First-principles data

- Al₃C₃Sc (P6₃/mmc, hexagonal): r2SCAN formation energy from the elements -0.56 eV atom⁻¹
- WMo2AlN4 (P3m1): r2SCAN+SOC formation energy from the elements -0.49 eV atom⁻¹
- AlLuOY₂ (P4/mmm, tetragonal): r2SCAN formation energy from the elements -1.47 eV atom⁻¹
- ScPdPtZn (F-43m): PBEsol formation energy from the elements -0.88 eV atom⁻¹
- GaRhRuTa (F-43m, cubic): TPSS formation energy from the elements -0.53 eV atom⁻¹
- CoNbPb (F-43m, cubic): PET-OMat-S (machine-learned potential) formation energy from the elements 0.05 eV atom⁻¹
- BaNa₂Se₄Si (I-42m, tetragonal): BLYP (remark: doubtful: it includes the strain energy of another functional's geometry) formation energy from the elements -1.23 eV atom⁻¹
- Ca₁₀CdMg (I4/mmm, tetragonal): MACE-MPA-0 (machine-learned potential) formation energy from the elements -0.08 eV atom⁻¹
- SiCN2 (Pmn21): PET-OMat-S (machine-learned potential) formation energy from the elements -0.06 eV atom⁻¹
- Ca2GaSn (P4/mmm): OFR2 formation energy from the elements -0.53 eV atom⁻¹
- RbKAu2C4 (I4/mmm): r2SCAN formation energy from the elements 0.07 eV atom⁻¹
- CsNaO₂Pd (C2/m, monoclinic): HSE06 formation energy from the elements -1.01 eV atom⁻¹
- Bi₃IO₄ (P4/mmm, tetragonal): PBEsol formation energy from the elements -1.23 eV atom⁻¹
- Al₂SiSnSr (I4mm, tetragonal): PBEsol formation energy from the elements -0.25 eV atom⁻¹
- AlNb (Cmmm, orthorhombic): PET-MAD-S 1.6 (machine-learned potential) formation energy from the elements -0.34 eV atom⁻¹
- AlBiS₆Sb₂ (R3m, rhombohedral): HSE06+D3(BJ) formation energy from the elements -0.55 eV atom⁻¹
- NbAuLi (Cmme): rMS-RPBEl (remark: doubtful: it includes the strain energy of another functional's geometry) formation energy from the elements -0.26 eV atom⁻¹
- ZnPdCuSn (I-4m2): r2SCAN+SOC formation energy from the elements -0.19 eV atom⁻¹
- MgNY₃ (Pmmm, orthorhombic): HSE06 formation energy from the elements -0.73 eV atom⁻¹
- InMg₂NaS₃Se (Cm, monoclinic): r2SCAN+D3(BJ) (remark: doubtful: it includes the strain energy of another functional's geometry) formation energy from the elements -1.36 eV atom⁻¹
- MgSSeTe₂Zn₃ (Pm, monoclinic): WC formation energy from the elements -0.58 eV atom⁻¹
- As₂LaO₈Sb (I-4, tetragonal): LDA (remark: doubtful: it includes the strain energy of another functional's geometry) formation energy from the elements -2.04 eV atom⁻¹
- Hf₂Hg₃In₆La (C2/m, monoclinic): MACE-MPA-0 (machine-learned potential) formation energy from the elements -0.18 eV atom⁻¹
- Ba₃O₄Pt (I4/mmm, tetragonal): r2SCAN formation energy from the elements -2.33 eV atom⁻¹
- ScGaAu2O6 (P2/m): LDA (remark: doubtful: it includes the strain energy of another functional's geometry) formation energy from the elements -1.66 eV atom⁻¹
- SbAlO2S (P4mm): LDA formation energy from the elements -1.80 eV atom⁻¹
- TaNiCo2Cu2 (Imm2): MACE-MPA-0 (machine-learned potential) formation energy from the elements 0.02 eV atom⁻¹
- AuCuGaInSe₄ (I-4, tetragonal): PET-OMat-S (machine-learned potential) formation energy from the elements -0.39 eV atom⁻¹
- AlCuScZn (F-43m, cubic): PBEsol formation energy from the elements -0.40 eV atom⁻¹
- Se₂Sn₃Te (P2₁/m, monoclinic): TPSS (remark: doubtful: it includes the strain energy of another functional's geometry) formation energy from the elements -0.43 eV atom⁻¹
- AsGa₃InSb₃ (Pm, monoclinic): MACE-MPA-0+D3(BJ) (machine-learned potential) formation energy from the elements -0.14 eV atom⁻¹
- C₆Ge₅Pb₃ (Cm, monoclinic): WC (remark: doubtful: it includes the strain energy of another functional's geometry) formation energy from the elements 0.75 eV atom⁻¹